1. MgMn2O8 (P-3m1), sheet, 1 layer: r²SCAN+D3(BJ) cleaving energy 0.32 J m-2
2. Sb2SeTe2 (C2/m), 2D sheet, 2 layers: HSE06+D3 cleaving energy 0.25 J m-2
3. LaH2Cl (R-3m), sheet, 2 layers: PET-OMat-S+D3(BJ) (machine-learned potential) cleaving energy 0.29 J m-2
4. 14H-plumbous iodide (P3m1), 2D sheet, 2 layers: r²SCAN+rVV10 cleaving energy 0.19 J m-2